First-principles data

DFT-r2SCAN predicts that substitutional Zr on the Ru site at the [001](110) unstable stacking fault in RuAl (Pm-3m) (remark: this method probably overstates the magnetism) has a local magnetic moment on Zr in the site adjacent to the fault plane of 0.01 Bohr magnetons and a m_Zr away from the fault (bulk-like site) of 0.00 Bohr magnetons.